Simulation summary

r²SCAN predicts that Ta2FeMo2Ni (C2/m, no. 12) has a V/N of 15 A^3/atom.

PBEsol predicts that La6MoO12 (R-3, no. 148) (+1.5% equibiaxial strain in (10-10)) has a V/N of 16 A^3/atom.